We ran r²SCANh+SOC on LiSeAsS (Pm, no. 6) and found that its computed E$_{gap}$ is 0.57 eV.

We ran DFT-PBEsol on AlIr$_{2}$HfSr (I$\bar{4}$m2, no. 119) and found that its formation energy from the elements is -0.67 eV per atom.

When RhVSb (F$\bar{4}$3m, no. 216) (at 7.5 GPa) is calculated with DFT (LDA), the magnetization M is 0.33 μB/atom.

We ran DFT-r2SCAN on GaAlCu$_{2}$S$_{4}$ (I$\bar{4}$, no. 82) and found that its length of lattice vector a is 5.308 Å, its length of lattice vector c is 10.49 Å, its crystallographic density D$_{x}$ is 3.956 g/cm3 and its ⟨d$_{NN}$⟩ is 2.278 Å.